Simulation summary

1. PbFCl-type HoSF, (100) surface, 7.5 Å thin film: DFT-PBEsol mean nearest-neighbour distance 2.389 Å, separation of the film's two opposite outermost atomic planes 7.181 Å, shortest interatomic distance 2.192 Å
2. Ag9Cu (P4/mmm), (110) surface, 8.1 Å film: DFT-r2SCAN mean nearest-neighbour distance 2.784 Å, separation of the film's two opposite outermost atomic planes 6.136 Å, shortest interatomic distance 2.564 Å